Computed values

When an isolated pair of neutral As and Os atoms (lowest electronic state found, spin-unrestricted) is calculated with scalar-relativistic r2SCAN, the ⟨S^2⟩ at 0.8 Å separation is 0.76, the ⟨S^2⟩ at 0.9 Å separation is 0.76, the ⟨S^2⟩ at 1 Å separation is 0.76, the ⟨S^2⟩ at 1.1 Å separation is 0.75, the ⟨S^2⟩ at 1.2 Å separation is 0.75 and the ⟨S^2⟩ at 1.3 Å separation is 0.76. We ran scalar-relativistic r2SCAN on a pair of neutral B and Cu atoms in vacuum (different orbitals for different spins, lowest state found) and found that its ⟨S^2⟩ at 0.8 Å separation is 2.01, its ⟨S^2⟩ at 0.9 Å separation is 2.01, its ⟨S^2⟩ at 1 Å separation is 2.01, its ⟨S^2⟩ at 1.1 Å separation is 2.01, its ⟨S^2⟩ at 1.2 Å separation is 2.02 and its ⟨S^2⟩ at 1.3 Å separation is 2.02. We ran scalar-relativistic r2SCAN on an isolated pair of neutral Be and Ba atoms (lowest electronic state found, spin-unrestricted) and found that its ⟨S^2⟩ at 1.5 Å separation is 2.25, its ⟨S^2⟩ at 1.6 Å separation is 2.31, its ⟨S^2⟩ at 1.8 Å separation is 2.11, its ⟨S^2⟩ at 2 Å separation is 2.13, its ⟨S^2⟩ at 2.2 Å separation is 2.10 and its ⟨S^2⟩ at 2.4 Å separation is 2.08. We ran scalar-relativistic r2SCAN on an isolated pair of neutral Na and Co atoms (lowest electronic state found, spin-unrestricted) and found that its ⟨S^2⟩ at 0.45 Å separation is 0.00, its ⟨S^2⟩ at 0.5 Å separation is 0.00, its ⟨S^2⟩ at 0.6 Å separation is 0.00, its ⟨S^2⟩ at 0.7 Å separation is 0.00, its ⟨S^2⟩ at 0.8 Å separation is 0.00 and its ⟨S^2⟩ at 0.9 Å separation is 0.00. When a pair of neutral Cl and Kr atoms in vacuum (different orbitals for different spins, lowest state found) is calculated with scalar-relativistic r2SCAN, the ⟨S^2⟩ at 1.1 Å separation is 0.75, the ⟨S^2⟩ at 1.2 Å separation is 0.75, the ⟨S^2⟩ at 1.3 Å separation is 0.75, the ⟨S^2⟩ at 1.4 Å separation is 0.75, the ⟨S^2⟩ at 1.5 Å separation is 0.75 and the ⟨S^2⟩ at 1.6 Å separation is 0.75. When a pair of neutral Na and Br atoms in vacuum (different orbitals for different spins, lowest state found) is calculated with scalar-relativistic r2SCAN, the ⟨S^2⟩ at 0.2 Å separation is 6.00, the ⟨S^2⟩ at 0.25 Å separation is 2.00, the ⟨S^2⟩ at 0.3 Å separation is 2.00, the ⟨S^2⟩ at 0.35 Å separation is 0.00, the ⟨S^2⟩ at 0.4 Å separation is 0.00 and the ⟨S^2⟩ at 0.45 Å separation is 0.00. When an isolated pair of neutral Mn and Ag atoms (lowest electronic state found, spin-unrestricted) is calculated with scalar-relativistic r2SCAN, the ⟨S^2⟩ at 2 Å separation is 12.03, the ⟨S^2⟩ at 2.2 Å separation is 12.03 and the ⟨S^2⟩ at 2.4 Å separation is 12.02. When a pair of neutral Y and Rh atoms in vacuum (different orbitals for different spins, lowest state found) is calculated with scalar-relativistic r2SCAN, the ⟨S^2⟩ at 0.7 Å separation is 2.01, the ⟨S^2⟩ at 0.8 Å separation is 0.00, the ⟨S^2⟩ at 0.9 Å separation is 0.00, the ⟨S^2⟩ at 1 Å separation is 0.00, the ⟨S^2⟩ at 1.1 Å separation is 0.00 and the ⟨S^2⟩ at 1.2 Å separation is 0.00. We ran scalar-relativistic r2SCAN on a pair of neutral Li and Zn atoms in vacuum (different orbitals for different spins, lowest state found) and found that its ⟨S^2⟩ at 1.3 Å separation is 0.76, its ⟨S^2⟩ at 1.4 Å separation is 0.76, its ⟨S^2⟩ at 1.5 Å separation is 0.76, its ⟨S^2⟩ at 1.6 Å separation is 0.76, its ⟨S^2⟩ at 1.8 Å separation is 0.76 and its ⟨S^2⟩ at 2 Å separation is 0.76. When an isolated pair of neutral Se and Y atoms (lowest electronic state found, spin-unrestricted) is calculated with scalar-relativistic r2SCAN, the ⟨S^2⟩ at 0.3 Å separation is 0.76, the ⟨S^2⟩ at 0.35 Å separation is 0.75, the ⟨S^2⟩ at 0.4 Å separation is 0.75, the ⟨S^2⟩ at 0.45 Å separation is 0.75, the ⟨S^2⟩ at 0.5 Å separation is 0.75 and the ⟨S^2⟩ at 0.6 Å separation is 0.75. We ran scalar-relativistic r2SCAN on a pair of neutral Zr and Tl atoms in vacuum (different orbitals for different spins, lowest state found) and found that its ⟨S^2⟩ at 1.4 Å separation is 8.76, its ⟨S^2⟩ at 1.5 Å separation is 8.76, its ⟨S^2⟩ at 1.6 Å separation is 3.77, its ⟨S^2⟩ at 1.8 Å separation is 3.78, its ⟨S^2⟩ at 2 Å separation is 3.81 and its ⟨S^2⟩ at 2.2 Å separation is 8.76. When a pair of neutral C and Mn atoms in vacuum (different orbitals for different spins, lowest state found) is calculated with scalar-relativistic r2SCAN, the ⟨S^2⟩ at 0.35 Å separation is 0.75, the ⟨S^2⟩ at 0.4 Å separation is 0.75, the ⟨S^2⟩ at 0.45 Å separation is 0.75, the ⟨S^2⟩ at 0.5 Å separation is 0.75, the ⟨S^2⟩ at 0.6 Å separation is 0.75 and the ⟨S^2⟩ at 0.7 Å separation is 3.75. We ran scalar-relativistic r2SCAN on a pair of neutral Ru and Pt atoms in vacuum (different orbitals for different spins, lowest state found) and found that its ⟨S^2⟩ at 0.9 Å separation is 2.05, its ⟨S^2⟩ at 1 Å separation is 2.04, its ⟨S^2⟩ at 1.1 Å separation is 2.01, its ⟨S^2⟩ at 1.2 Å separation is 2.01, its ⟨S^2⟩ at 1.3 Å separation is 2.01 and its ⟨S^2⟩ at 1.4 Å separation is 2.01. When a pair of neutral Cl and Br atoms in vacuum (different orbitals for different spins, lowest state found) is calculated with scalar-relativistic r2SCAN, the ⟨S^2⟩ at 0.2 Å separation is 2.00, the ⟨S^2⟩ at 0.25 Å separation is 2.00, the ⟨S^2⟩ at 0.3 Å separation is 2.00, the ⟨S^2⟩ at 0.35 Å separation is 2.00, the ⟨S^2⟩ at 0.4 Å separation is 2.01 and the ⟨S^2⟩ at 0.45 Å separation is 2.00. When a pair of neutral O and P atoms in vacuum (different orbitals for different spins, lowest state found) is calculated with scalar-relativistic r2SCAN, the ⟨S^2⟩ at 0.8 Å separation is 0.76, the ⟨S^2⟩ at 0.9 Å separation is 0.76, the ⟨S^2⟩ at 1 Å separation is 0.76, the ⟨S^2⟩ at 1.1 Å separation is 0.76, the ⟨S^2⟩ at 1.2 Å separation is 0.76 and the ⟨S^2⟩ at 1.3 Å separation is 0.76. We ran scalar-relativistic r2SCAN on an isolated pair of neutral Mg and Co atoms (lowest electronic state found, spin-unrestricted) and found that its ⟨S^2⟩ at 0.15 Å separation is 0.76, its ⟨S^2⟩ at 0.2 Å separation is 0.76, its ⟨S^2⟩ at 0.25 Å separation is 0.76, its ⟨S^2⟩ at 0.3 Å separation is 0.75, its ⟨S^2⟩ at 0.35 Å separation is 0.75 and its ⟨S^2⟩ at 0.4 Å separation is 0.76. When an isolated pair of neutral Na and Fe atoms (lowest electronic state found, spin-unrestricted) is calculated with scalar-relativistic r2SCAN, the ⟨S^2⟩ at 1.6 Å separation is 3.90, the ⟨S^2⟩ at 1.8 Å separation is 3.92, the ⟨S^2⟩ at 2 Å separation is 3.95, the ⟨S^2⟩ at 2.2 Å separation is 3.99 and the ⟨S^2⟩ at 2.4 Å separation is 4.03. When a pair of neutral Y and Xe atoms in vacuum (different orbitals for different spins, lowest state found) is calculated with scalar-relativistic r2SCAN, the ⟨S^2⟩ at 1.4 Å separation is 3.76, the ⟨S^2⟩ at 1.5 Å separation is 3.76, the ⟨S^2⟩ at 1.6 Å separation is 0.76, the ⟨S^2⟩ at 1.8 Å separation is 0.76, the ⟨S^2⟩ at 2 Å separation is 0.77 and the ⟨S^2⟩ at 2.2 Å separation is 1.22. We ran scalar-relativistic r2SCAN on a pair of neutral Ar and V atoms in vacuum (different orbitals for different spins, lowest state found) and found that its ⟨S^2⟩ at 1.8 Å separation is 8.75, its ⟨S^2⟩ at 2 Å separation is 8.75, its ⟨S^2⟩ at 2.2 Å separation is 8.75, its ⟨S^2⟩ at 2.4 Å separation is 8.75, its ⟨S^2⟩ at 2.6 Å separation is 8.75 and its ⟨S^2⟩ at 2.8 Å separation is 8.75. We ran scalar-relativistic r2SCAN on an isolated pair of neutral F and Ga atoms (lowest electronic state found, spin-unrestricted) and found that its ⟨S^2⟩ at 0.45 Å separation is 0.00, its ⟨S^2⟩ at 0.5 Å separation is 0.00, its ⟨S^2⟩ at 0.6 Å separation is 2.01, its ⟨S^2⟩ at 0.7 Å separation is 2.01, its ⟨S^2⟩ at 0.8 Å separation is 2.00 and its ⟨S^2⟩ at 0.9 Å separation is 0.00. We ran scalar-relativistic r2SCAN on an isolated pair of neutral Cd and Ir atoms (lowest electronic state found, spin-unrestricted) and found that its ⟨S^2⟩ at 1.5 Å separation is 0.76, its ⟨S^2⟩ at 1.6 Å separation is 0.75, its ⟨S^2⟩ at 1.8 Å separation is 0.83, its ⟨S^2⟩ at 2 Å separation is 0.86, its ⟨S^2⟩ at 2.2 Å separation is 3.78 and its ⟨S^2⟩ at 2.4 Å separation is 3.78. When an isolated pair of neutral Na and Ta atoms (lowest electronic state found, spin-unrestricted) is calculated with scalar-relativistic r2SCAN, the ⟨S^2⟩ at 2 Å separation is 6.13, the ⟨S^2⟩ at 2.2 Å separation is 6.07, the ⟨S^2⟩ at 2.4 Å separation is 6.07 and the ⟨S^2⟩ at 2.6 Å separation is 6.06. When a pair of neutral S and Kr atoms in vacuum (different orbitals for different spins, lowest state found) is calculated with scalar-relativistic r2SCAN, the ⟨S^2⟩ at 1.1 Å separation is 0.00, the ⟨S^2⟩ at 1.2 Å separation is 0.00, the ⟨S^2⟩ at 1.3 Å separation is 0.00, the ⟨S^2⟩ at 1.4 Å separation is 0.00, the ⟨S^2⟩ at 1.5 Å separation is 0.00 and the ⟨S^2⟩ at 1.6 Å separation is 0.00. When a pair of neutral Cl and V atoms in vacuum (different orbitals for different spins, lowest state found) is calculated with scalar-relativistic r2SCAN, the ⟨S^2⟩ at 1.8 Å separation is 6.02 and the ⟨S^2⟩ at 2 Å separation is 6.02.